Calculated properties

| Formula | Space group | Case | Functional | Remark | Result |
|---|---|---|---|---|---|
| Y2CdCu3 | P4mm | - | DFT-PBEsol | - | density of states within about 0.2 eV of the Fermi level 0.337 states/eV per atom; shear modulus (Hill average) 30.86 GPa; Young's modulus (Hill average) 82.57 GPa; elastic constant C11 114.8 GPa; elastic constant C12 59.58 GPa; elastic constant C13 77.33 GPa |
| HfIrCu | Cmcm | -2.25% biaxial strain in the (010) plane, other dimensions held | DFT-PBEsol | - | density of states within about 0.2 eV of the Fermi level 0.518 states/eV per atom; energy relative to the unstrained cell 24.63 meV/atom; mean in-plane stress, positive in tension -11.84 GPa |
| Heusler LuCu2In | - | - | TM | - | density of states within about 0.2 eV of the Fermi level 0.329 states/eV per atom; mean Fermi velocity 7.021 10⁵ m/s |
| V2Ru3Zn | P4/mmm | - | rev-vdW-DF2 | - | density of states within about 0.2 eV of the Fermi level 0.672 states/eV per atom |
| MoTaAlC | P-6m2 | - | HSEsol | - | density of states within about 0.2 eV of the Fermi level 0.312 states/eV per atom |
| BaRuPb2O6 | R-3 | - | BLYP | - | density of states within about 0.2 eV of the Fermi level 0.353 states/eV per atom; spin polarisation near the Fermi level 66.09 %; largest spin moment on one atom 1.339 μB |
| Mo2TaNbC4 | Pmmm | - | BEEF-vdW | - | density of states within about 0.2 eV of the Fermi level 0.499 states/eV per atom |
| Nb5Mo3 | P4/mmm | - | vdW-DF3-opt1 | - | density of states within about 0.2 eV of the Fermi level 0.773 states/eV per atom |
| HfTaW | Imma | - | hybrid DFT (HSE06) | - | density of states within about 0.2 eV of the Fermi level 1.065 states/eV per atom |
| V2Cu3 | I4/mmm | on the lattice of V2Co3 | PBEsol+SOC | - | density of states within about 0.2 eV of the Fermi level 0.921 states/eV per atom |
| Au2Pd2In | C2/m | - | optB88-vdW | - | density of states within about 0.2 eV of the Fermi level 0.374 states/eV per atom |
| Mn3Pt | P63/mmc | - | hybrid DFT (HSE06) | doubtful: a missing or small moment may come from starting with too little spin, or none | density of states within about 0.2 eV of the Fermi level 0.375 states/eV per atom |
| Au2Ag3 | I4/mmm | at 3 GPa | r²SCAN-L | - | density of states within about 0.2 eV of the Fermi level 0.258 states/eV per atom |
| Ni2C | I4/mcm | - | hybrid DFT (HSE06) | doubtful | density of states within about 0.2 eV of the Fermi level 0.132 states/eV per atom |
| Ti3MoC4 | R-3m | - | optB88-vdW | - | density of states within about 0.2 eV of the Fermi level 0.304 states/eV per atom |
| CoTeI | Pmmn | - | optB88-vdW | - | density of states within about 0.2 eV of the Fermi level 0.454 states/eV per atom |
| Ti2SiGe3 | C2 | - | SCAN | - | density of states within about 0.2 eV of the Fermi level 0.343 states/eV per atom |
| WNbGe2Si2 | Cm | - | DFT-PBEsol | - | density of states within about 0.2 eV of the Fermi level 0.271 states/eV per atom; shear modulus (Hill average) 150.8 GPa; Young's modulus (Hill average) 357.0 GPa; Drude plasma energy (mean over directions) 4.116 eV; resistivity times mean free path, ρλ (mean over directions) 17.86 10⁻¹⁶ Ω m²; Poisson's ratio (Hill average) 0.184 |
| ditantalum silicide | I4/mcm | biaxially strained by +1.2% in the (110) plane | DFT (r2SCAN) | - | density of states within about 0.2 eV of the Fermi level 0.505 states/eV per atom; energy relative to the unstrained cell 6.191 meV/atom; mean in-plane stress, positive in tension 4.926 GPa |
| TaRuNiCu | Pmmm | - | r²SCAN+rVV10 | - | density of states within about 0.2 eV of the Fermi level 0.230 states/eV per atom |
| ZrPtNi4 | F-43m | at 2.5 GPa | HSE03 | - | density of states within about 0.2 eV of the Fermi level 0.624 states/eV per atom |
| MgCuZn | Imma | - | hybrid DFT (HSE06) | - | density of states within about 0.2 eV of the Fermi level 0.223 states/eV per atom |
| Hf4SiC2As | P-6m2 | at the lattice parameters of Ti4SiC2As | r²SCAN+SOC | - | density of states within about 0.2 eV of the Fermi level 0.288 states/eV per atom |
| V2Fe | P-3m1 | at 7.5 GPa | DFT-PBEsol | - | density of states within about 0.2 eV of the Fermi level 0.566 states/eV per atom |